PBE predicts that rock-salt thorium mononitride has a density ρ of 11.80 g cm⁻³, an energy relative to the most stable decomposition products of -156 meV atom⁻¹, a cohesive energy per atom of 7.33 eV/atom and a density of states at the Fermi level of 0.54 per eV per atom. When it is measured, the density is 11.9 g/cm³ and the cohesive energy is 1426 kJ/mol (heats of formation).

r2SCAN gives MoS$_{2}$:Nb ([Nb] = 10^19.8 cm⁻³, growth temperature 1100 °C, anion share 0.76) (remark: in holes, at the solubility limit) a log10 doping limit (cm⁻³) of 20.85.